First-principles data

| Crystal | Symmetry | Method | Result | expt. |
|---|---|---|---|---|
| lithium boride (LiB) | P63/mmc, #194 | r2SCAN+rVV10 | density 1.37 g/cm³; energy above competing phases 21 meV/atom; cohesive energy 4.16 eV/atom; states at Fermi level 0.17 per eV per atom | - |
| Lu2Re3Al | P63/mmc | r²SCAN | density 14.46 g/cm³; energy above competing phases -8 meV/atom; cohesive energy 6.13 eV/atom; states at Fermi level 0.56 per eV per atom | - |
| zirconium germanide (Zr2Ge3) | Pmmn, #59 | r²SCAN | density 7.17 g/cm³; energy above competing phases 28 meV/atom; cohesive energy 5.30 eV/atom; states at Fermi level 0.30 per eV per atom | - |
| monoclinic HfO2 | P21/c, #14 | r2SCAN+rVV10 | density 10.21 g/cm³; energy above competing phases -401 meV/atom; cohesive energy 7.99 eV/atom | density 10.3 g/cm³ (monoclinic, powder), cohesive energy 7.6959 eV per atom (monoclinic, 0 K) |
| chromium platinum nitride (Cr3PtN) | P-1, #2 | r²SCAN | density 10.01 g/cm³; energy above competing phases 235 meV/atom; cohesive energy 4.49 eV/atom; states at Fermi level 0.56 per eV per atom | - |
| Na3Dy4Cu24PtO32 | Cm, #8 | r2SCAN+U | density 7.06 g/cm³; energy above competing phases 64 meV/atom | - |
| InSbSe | Pm, #6 | r2SCAN+rVV10 | density 5.23 g/cm³; energy above competing phases 29 meV/atom; cohesive energy 3.12 eV/atom | - |
| ordered Sr0.5Ca0.5O2 | P2/c, #13 | r²SCAN | density 4.02 g/cm³; energy above competing phases 10 meV/atom; cohesive energy 4.66 eV/atom | - |